{"formula": "CaAuGe", "sg": "P6_3/mmc, hexagonal", "case": "at the lattice parameters of CaPtGe", "xc": "r²SCAN+SOC", "electronic DOS in a window of about ±0.2 eV centered on the Fermi energy [states/eV per atom]": 0.686}
{"formula": "In2Al2GaN4As", "sg": "Imm2, orthorhombic", "xc": "LDA", "electronic DOS in a window of about ±0.2 eV centered on the Fermi energy [states/eV per atom]": 0.049}
{"formula": "ZrTiZn2Si4", "sg": "P4mm, tetragonal", "case": "at the lattice parameters of ZrTiCu2Si4", "xc": "PBEsol", "electronic DOS in a window of about ±0.2 eV centered on the Fermi energy [states/eV per atom]": 0.319}
{"formula": "PtAl3", "sg": "P-3m1, trigonal", "xc": "vdW-DF-cx", "electronic DOS in a window of about ±0.2 eV centered on the Fermi energy [states/eV per atom]": 0.345, "mean Fermi velocity ⟨v_F⟩ [10⁵ m/s]": 6.923}
{"formula": "Zr2Mo2CN", "sg": "P2/m, monoclinic", "xc": "LDA", "electronic DOS in a window of about ±0.2 eV centered on the Fermi energy [states/eV per atom]": 0.442}
{"formula": "Mo2N", "sg": "R-3m, rhombohedral", "case": "P = 8 GPa", "xc": "r²SCAN+SOC", "electronic DOS in a window of about ±0.2 eV centered on the Fermi energy [states/eV per atom]": 0.524, "mean Fermi velocity ⟨v_F⟩ [10⁵ m/s]": 4.155}
{"formula": "NbMo3", "sg": "Fm-3m, cubic", "xc": "r²SCAN", "electronic DOS in a window of about ±0.2 eV centered on the Fermi energy [states/eV per atom]": 0.507, "mean Fermi velocity ⟨v_F⟩ [10⁵ m/s]": 7.091}
{"formula": "La3CAs", "sg": "Pm-3m, cubic", "xc": "PBEsol", "electronic DOS in a window of about ±0.2 eV centered on the Fermi energy [states/eV per atom]": 0.725, "Hill shear modulus [GPa]": 37.14, "Young's modulus (Voigt–Reuss–Hill average) [GPa]": 94.26, "elastic tensor component C11 [GPa]": 145.2, "elastic tensor component C12 [GPa]": 29.39, "elastic tensor component C44 [GPa]": 27.37}
{"formula": "Zr2Bi", "sg": "I4/mmm, tetragonal", "xc": "r²SCAN", "electronic DOS in a window of about ±0.2 eV centered on the Fermi energy [states/eV per atom]": 0.712}
{"formula": "HfAu", "sg": "Pmma, orthorhombic", "xc": "r²SCAN+SOC", "electronic DOS in a window of about ±0.2 eV centered on the Fermi energy [states/eV per atom]": 0.977, "mean Fermi velocity ⟨v_F⟩ [10⁵ m/s]": 3.439}
{"formula": "Zr3S4Te2", "sg": "P-3m1, trigonal", "xc": "r²SCAN+rVV10", "electronic DOS in a window of about ±0.2 eV centered on the Fermi energy [states/eV per atom]": 0.208, "Hill shear modulus [GPa]": 21.20, "Young's modulus (Voigt–Reuss–Hill average) [GPa]": 52.12, "elastic tensor component C11 [GPa]": 107.2, "elastic tensor component C12 [GPa]": 22.95, "elastic tensor component C13 [GPa]": 9.35}
{"formula": "CaSc2Pt3", "sg": "P4/mmm, tetragonal", "xc": "WC", "electronic DOS in a window of about ±0.2 eV centered on the Fermi energy [states/eV per atom]": 0.550}